{"formula": "Os", "sg": "P63/mmc", "case": "Co migration by the vacancy mechanism, on Os's site, paired with a vacancy of Os", "xc": "RPBE on r2SCAN geometries", "m_Co, lowest-energy state [μB]": 0.0}
{"formula": "As on the N site at the 180° domain boundary on the (10-10) plane in wurtzite GaN", "case": "IDB* zigzag inversion boundary, net charge 0 on the defect, defect density on the wall 1 per 99 Å², wall moving as a whole flat front", "xc": "HSE06 on r2SCAN+rVV10 geometries", "remark": "not checked against measurements", "domain-wall step barrier through the defect, easier direction [eV]": 3.522, "energy barrier for the domain wall to step through the defect in the harder direction [eV]": 3.598, "overall activation energy for the domain wall to cross the defect, easier direction [eV]": 3.721, "largest overall uphill energy for the domain wall to get past the defect, harder of the two directions [eV]": 3.747, "domain-wall motion barrier without the defect, for the same wall area [eV]": 3.425}
{"formula": "anatase TiO2", "case": "N_O center, charge 0, spin 1/2, about C2v symmetry, nucleus: Ti with 5 O at 1.92 to 2.00 Å and 1 N at 2.07 Å, 2.07 Å from the atom with the most spin", "xc": "r2SCAN on HSE06 geometries", "remark": "this charge is never the stable one; in a test radical the isotropic part was over 25% off the all-electron value", "isotropic part of the ⁴⁷Ti hyperfine tensor [MHz]": 4.80, "⁴⁷Ti anisotropic hyperfine coupling b (A∥ = a + 2b) [MHz]": -0.45}
{"formula": "surface-bound Al(2,4-pentanedionate)I2 on RhAl (110), Al/Rh-terminated", "case": "acac: acetylacetonate", "xc": "r2SCAN+rVV10//rev-vdW-DF2", "remark": "the same calculation in rev-vdW-DF2 missed its lab check; an adsorbate has partly split; some starts fell apart, so it may be short-lived", "ΔE_ads (negative for stable adsorption) [eV]": -3.46, "reaction energy of formation from solid aluminum and the gases CH4, H2O, HI and H2 [eV]": -1.59}